First-principles data

At the r²SCAN ΔSCF on r²SCAN+rVV10 geometries level, a surface Hf atom (bonded to 6 O, and to Cl of the adsorbate; 1.2 Å below the adsorbate-free surface's top heavy atom) beside intact adsorbed TaCl5 on bare monoclinic HfO2(001) (coverage 0.95 per nm²) (remark: its lab check passed, but had no case like this; the surface is metastable, as it has a lower form; at best metastable, as a reacted form is lower; less sure for a transition metal in a compound) shows a ΔBE(Hf 4f7/2) vs. the substrate peak of 0.32 eV, an initial-state contribution to the Hf 4f7/2 core-level shift relative to the substrate peak of 0.27 eV and a Hf 4f7/2 XPS shift due to final-state effects, measured from the substrate's own peak of 0.05 eV.